Computed values

C3H9Li2NO7S (space group P-1); r2SCAN+rVV10; formation energy per atom -1.1 eV per atom
Au5In4Sn (space group I4/m); r²SCAN; formation energy per atom -0.2 eV per atom
V5Cr5Ge6 (space group Cm); r²SCAN; formation energy per atom -0.2 eV per atom
Sc2PtSi (space group Amm2); r²SCAN; formation energy per atom -1.1 eV per atom